{"compound": "PbBa7As16S32", "space_group": "P1", "method": "HSEsol", "volume [Å3/atom]": 26.1}
{"compound": "CrGa15Si16O48(111) slab", "space_group": "Cm", "method": "DFT (r2SCAN)", "E_surf [J/m²]": 1.20}
{"compound": "ZnIn2Te4", "space_group": "I-4", "method": "the study of doping limits (r²SCAN, against HSE06's band edges)", "E_CBM − E_pin for n-type doping [eV]": 0.27, "p-type doping limit relative to the valence band maximum [eV]": 0.53, "minimum of the electron and hole doping limits [eV]": 0.27}
{"compound": "K3Mg2Cl7", "space_group": "I4/mmm", "method": "TDDFT on the F centre (PBE0, in an embedded cluster)", "band-averaged optical absorption energy of the F centre calculated with TD-DFT [eV]": 2.81, "lowest F-center absorption energy (TDDFT) [eV]": 2.68, "F-centre absorption band splitting by time-dependent density functional theory [eV]": 0.19}